Simulation summary

According to r²SCAN, BiAlGeO₅ [Pbam] has an elastic constant (C11) of 246 GPa, an elastic constant (C12) of 119 GPa, an elastic constant (C13) of 104 GPa, an elastic constant (C22) of 333 GPa, an elastic constant (C23) of 137 GPa and an elastic constant (C33) of 324 GPa.